Calculated properties

DFT (r2SCAN) run on oxygen diffusion along the CSL heterointerface of Ru(0001) and Ti-terminated TiN(111), periodic interface cell with 16:13 surface cells, 13.9° between the lattices, TiN strain 0.3% × 0.3% (remark: this method missed its lab check; an idealized interface) finished: O interstitial migration barrier along [2-1-10] = 1.75 eV, O interstitial migration barrier along [01-10] = 1.75 eV
ωB97X-D3(BJ) run on gas-phase TS for protolytic formation of Ta(PH2)I4 from TaI5 and PH3 with release of HI, along the singlet reaction coordinate finished: d(Ta–I) of the breaking bond = 3.53 angstrom, order of the breaking tantalum-iodine bond from Mayer analysis = 0.29, d(H–P) of the breaking bond = 2.28 angstrom, order of the breaking hydrogen-phosphorus bond from Mayer analysis = 0.07, forming Ta–P bond length = 2.47 angstrom, Mayer bond order of the incipient Ta···P bond = 1.18
r2SCAN+rVV10 on rev-vdW-DF2 geometries run on clean rutile SnO2(110) slab, ordered monolayer of the phosphonic acid C12H11O3P (R-PO(OH)2 → RPO3H* + H*, R = biphenyl-4-yl, H* on a surface anion), 4.66 molecules/nm², 2 per cell (remark: not checked against measurements; sensitive to the slab's thickness; not every molecule is bonded to the surface; protons moved, so the layer isn't quite the equation's product) finished: per-molecule reaction energy ΔE_r (from the uncoated surface and gaseous reactant, ΔE_r < 0 favorable) = -3.47 eV
DFT (r2SCAN) run on a-InGaO (In:Ga = 3:1), In atom (bonded to 6 O; 2.91 Å from the defect) at interstitial H (charge -1; as a hydroxyl; nearest metals Ga at 2.3 Å, In at 2.7 Å, In at 2.8 Å, In at 2.9 Å and In at 3.1 Å) (remark: such values missed their lab check, which had only other elements; a learned potential made the glass; metals trap two of the electrons, and in HSE06 such forms are almost never as stable as charge +1; includes a lasting rearrangement of the glass) finished: C_Q(¹¹⁵In) = 176 MHz, η_Q = 0.18
HSE06 on r2SCAN geometries run on a-GaZnO (Ga:Zn = 2:1), O atom (bonded to 2 Ga and 1 Zn; 3.07 Å from the defect) at interstitial H (charge -1; as a hydroxyl; nearest metals Ga at 2.2 Å, Ga at 2.2 Å, Zn at 2.4 Å, Ga at 2.9 Å and Ga at 3.1 Å) (remark: such values missed their lab check; a learned potential made the glass; metals trap two of the electrons) finished: C_Q (e²qQ/h) of ¹⁷O = 6.00 MHz
DFT (r2SCAN) run on amorphous In-Ga-Zn-O (In:Ga:Zn = 2:1:3), O atom (bonded to 1 Ga and 2 Zn; to 1 In, 1 Ga and 2 Zn without the defect; 3.04 Å from the defect) at two interstitial H from a split H2 (charge 0; as one H on metal and a hydroxyl; the metals nearest to either H are Zn at 1.7 Å, Zn at 1.8 Å, Zn at 2.2 Å, In at 2.6 Å and In at 2.8 Å) (remark: not checked against measurements; a learned potential made the glass; with the core hole its sign may differ) finished: O 1s binding energy shift without final-state effects, relative to the O average in the defect-free film = 0.14 eV, O 1s binding energy shift without final-state effects, relative to the same atom in the absence of the defect = 0.01 eV
DFT-PBEsol run on 4-atom magnesium cluster adsorbed on the hydrogen-passivated 4H-SiC(0001) surface (one H per outermost Si), without surface reaction (remark: the same calculation in r2SCAN+rVV10 missed its lab check; a larger cell may hold a lower, longer shape; the flat form may be barely stable, or a saddle) finished: heaped or upright minus flat-lying energy difference = -0.43 eV
r2SCAN with semicore states run on amorphous In-Ga-Zn-O (In:Ga:Zn = 3:1:1), O atom (bonded to 4 In at 2.13 to 2.25 Å), quenched structure 8, no defects (remark: such values missed their lab check; a learned potential made the glass; the sign means little, as η is near 1) finished: C_Q (e²qQ/h) of ¹⁷O = 2.67 MHz
r2SCAN ΔSCF on r2SCAN+rVV10 geometries run on hydroxylated α-Al2O3(0001) surface with 5.1 terminal and 5.1 bridging OH groups per nm², C atom (in C9H24HfN3; bonded to 2 H, N and C; one of 3 alike) of the adsorbed product of the step O-H* + Hf(NEtMe)4 → O-Hf(NEtMe)3* + HNEtMe, surface coverage 0.73 nm⁻² (remark: not checked against measurements; the product may have lower forms) finished: C 1s XPS peak shift in binding energy, referenced to C with bonds to 2 H, N and C in Hf(NEtMe)4 vapour = -0.39 eV, initial-state effect on the C 1s BE shift, referenced to C with 2 H, N and C neighbours in gas-phase tetrakis(ethylmethylamido)hafnium = 0.16 eV, final-state relaxation contribution to the C 1s XPS shift relative to C bonded to 2 H, N and C in the gas-phase Hf(NEtMe)4 molecule = -0.55 eV
DFT (r2SCAN) run on Fe on Ga's site with added H near the interface of amorphous SiO2 on amorphous InGaZnO4 (model 2), within non-crystalline InGaZnO4, 4.1 Å from interface no. 1 (remark: one site in one model; includes a wider rearrangement of the stack; an unsure charge correction; not checked against measurements) finished: energy released on binding a free H atom, with the defect in charge state +2 both before and after = 4.46 eV, energy released on binding a free H atom, with the defect in charge state +1 both before and after = 3.88 eV
r2SCAN with semicore states run on a-InGaO (In:Ga = 1:1), O atom (bonded to 1 In and 2 Ga at 1.87 to 2.25 Å), quenched structure 6, no defects (remark: such values missed their lab check; a learned potential made the glass; the sign means little, as η is near 1) finished: C_Q (e²qQ/h) of ¹⁷O = 3.39 MHz
optB88-vdW on rev-vdW-DF2 geometries run on bare tetragonal SrTiO3(001), SrO-ended, ordered monolayer of the carboxylic acid C9H18O2 (R-COOH → RCOO* + H*, R = octyl, H* on a surface anion), 3.3 molecules/nm², 1 per cell (remark: not checked against measurements) finished: per-molecule reaction energy ΔE_r (from the uncoated surface and gaseous reactant, ΔE_r < 0 favorable) = -3.24 eV
optB88-vdW on rev-vdW-DF2 geometries run on bare Ru(10-10) surface, ordered monolayer of the amine C6H7N (R-NH2 → RNH2*, R = phenyl), 3.49 molecules/nm², 2 per cell (remark: not checked against measurements; noisy by about 0.05 eV) finished: bare-substrate work function = 5.04 eV
PBEsol ΔSCF on r2SCAN+rVV10 geometries run on bare Mo(110), surface Mo atom (bonded to 10 Mo, and to Br of the adsorbate; level with the adsorbate-free surface's top heavy atom; one of 9 alike) beside reacted SiBr4 (split into BrSi (on Mo) and 3 × Br (on Mo)), coverage 0.89 per nm² (remark: its lab check passed, but had no case like this; other products may be lower) finished: Mo 3d5/2 binding energy (referenced to the Fermi level, calibrated to one measured line) = 227.73 eV, XPS chemical shift of Mo 3d5/2 from the substrate component = -0.16 eV
r2SCAN+rVV10 run on a-Nb2O5, reaction Nb-O + HBr → Nb-Br + H-O of one molecule with one Nb-O bond, one bond chosen as representative, 1.94 Å long, coordination 7 O at the attacked Nb and 2 Nb at the leaving O, angle at that O 166° (remark: a learned potential made the glass) finished: calculated HOMO–LUMO gap at Γ of the initial molecule-free cell = 3.07 eV, calculated E_g(Γ) of the cell in the reactant complex = 2.84 eV
DD-PBE0 on HSE06 geometries run on wurtzite AlN, S_N-V_N, charge +1, spin 1/2, about C1 symmetry, nucleus: Al with 4 N at 1.88 to 1.89 Å, 6.02 Å from the atom with the most spin finished: e²qQ/h of ²⁷Al = 2.30 MHz, site spin magnetisation (Voronoi-cell integration) = 0.007 electrons